crystal  case  method  remark  result
HfO$_2$($\bar{1}$11) (monoclinic, hydroxylated, 2.3 terminal OH + 2.3 bridging OH + 2.3 H$_2$O per nm²)  C atom (bonded to H, O and 2 C) of intact adsorbed iPrOH, areal coverage of 0.76 per square nanometer  r2SCAN+rVV10  -  bond length C-H 1.10 Å; bond length C-O 1.45 Å; bond length C-C 1.51 Å; height above the adsorbate-free surface's top heavy atom 1.5 Å
β-Si$_3$N$_4$ (0001) with surface densities of 6.0 nm⁻² for OH and 6.0 nm⁻² for NH  C atom (in C2H5Zn; bonded to 3 H and C) of the adsorbed product of the step O-H* + ZnEt2 → O-ZnEt* + C2H6, areal coverage of 0.67 per square nanometer  r2SCAN+rVV10  the surface is metastable, as it has a lower form; the product may have lower forms  bond length C-H 1.09 Å; bond length C-C 1.53 Å; height above the adsorbate-free surface's top heavy atom 2.8 Å
(101) face of alpha-cristobalite (SiO$_2$) bearing 4.9 fluorine atoms per square nanometer  C atom (bonded to 3 H and Si; one of 2 alike) of intact adsorbed SiMe2(NMe2)2, areal coverage of 0.61 per square nanometer  r2SCAN+rVV10  -  bond length C-H 1.09 Å; bond length C-Si 1.86 Å; height above the adsorbate-free surface's top heavy atom 2.7 Å
surface-hydroxylated (0001) α-Al$_2$O$_3$ (areal density of bridging OH = 15.3 nm⁻²)  C atom (in CH3AlClO3; bonded to 3 H and O) of the adsorbed product of the step O-AlMeCl* + O3 → O-AlCl(OOOMe)* (earlier: AlMe2Cl monomer binds at O-H and loses Me as CH4), areal coverage of 0.73 per square nanometer  r2SCAN+rVV10  the product may have lower forms  bond length C-H 1.09 Å; bond length C-O 1.42 Å; height above the adsorbate-free surface's top heavy atom 4.3 Å
pristine Ru(0001)  C atom (bonded to 3 H and N; one of 3 alike) of intact adsorbed AlH3(NMe3), areal coverage of 0.99 per square nanometer  r2SCAN+rVV10  -  bond length C-H 1.09 Å; bond length C-N 1.48 Å; height above the adsorbate-free surface's top heavy atom 4.3 Å